Calculated properties

crystal	symmetry	case	theory	remark	result
SOCl2(ads) on bare monoclinic-phase HfO2(-111)	-	non-dissociative adsorption, θ = 0.76 nm⁻²	HSE06-D3//r2SCAN+rVV10	not checked against measurements; partly dissociated, with a bond stretched by over 18%; at best metastable, as a reacted form is lower in r2SCAN+rVV10	adsorption energy E_ads (negative = exothermic) -2.24 eV
elementary step Si2Cl6* → 2 SiCl3* on a C54-TiSi2(111) slab with Si termination and 3.7 CH3CH(CH3)O/nm² precoverage	-	1.36 nm² surface supercell	rev-vdW-DF2	this method missed its lab check on clean surfaces' barriers; the barrier may be too high, as the path starts above the reactants' lowest state; the surface itself rearranges; the layer rearranges into a higher form than its reference, and a lower one may exist; only an estimate, as no saddle converged	apparent activation barrier, referenced to the gas-phase reactant 1.29 eV
bixbyite In2O3	Ia-3	Rh_In, at the In site with 6 O neighbors (average distance 2.18 Å), spin moment 1 μB in the +1 charge state and 0 μB in the 0 charge state	HISS	the host also self-traps holes; such barriers missed their lab check, and real ones can be far lower	E_b,p (classical, CC diagram, q = 0 before capture) 0.33 eV; activation barrier for capture of a hole at charge 0, Marcus model 0.26 eV
clean Rh(111) surface	-	surface Rh atom (bonded to H and 9 Rh, and to C of the adsorbate; 0.1 Å above the adsorbate-free surface's top heavy atom) beside the adsorbed product of the step OMe* → O* + CH3* (earlier: OMe is adsorbed alone), θ = 1.01 nm⁻²	r2SCAN on r2SCAN+rVV10 geometries	the product may have lower forms	ground-state QTAIM charge of Rh 0.05 e; Rh Bader charge (core-hole state, incl. hole charge) -0.07 e
interface-adjacent H interstitial at the coherent In0.5Ga0.5P/GaAs(001) heterointerface	-	4.2 Å into GaAs from interface 1, bonded to 1 As + 1 Ga at charge +1 and to 1 Ga at charge -1	HISS	one site in one model; the same calculation in HSE06 missed its lab check	defect transition level (+1/-1) above E_V of GaAs 1.04 eV
SiO2(101) (α-cristobalite, 4.9 single silanols/nm²)	-	band of the Si-O stretch of O bonded to Hf and Si (mixed with the Hf-O stretch of O bonded to Hf and Si; one mode per cell) at the reacting site before the step Hf-O-H* + ZnEt2 → Hf-O-ZnEt* + C2H6 (earlier: HfCl4 binds at O-H and loses Cl as HCl, then H2O replaces the grafted group's Cl with OH, releasing HCl (three times)), 1.6 nm² supercell	DFT (PBEsol)	not checked against measurements	integrated IR absorption intensity per cell, polarised along the surface normal 190 km/mol
RuO2	P42/mnm	rutile type, tensile loading in the [001] direction, transverse and shear stresses relaxed	r2SCAN meta-GGA	past the first instability in r2SCAN	transverse strain ε_⊥ orthogonal to [100] and the load under an applied tensile strain of 25% -4.6 %
amorphous Ga-Zn-O with Ga:Zn = 1:5	-	O atom (bonded to 1 Ga and 3 Zn; 3.65 Å from the defect) at an O vacancy holding one H (charge +1; as H on metal; the missing O was bonded to 1 Ga and 2 Zn; nearest metals Ga at 1.7 Å, Zn at 1.9 Å, Zn at 2.1 Å, Ga at 3.2 Å and Zn at 3.2 Å)	LAK on r2SCAN geometries	such values missed their lab check; a learned potential made the glass	¹⁷O quadrupole coupling C_Q (eQV_zz/h) 2.74 MHz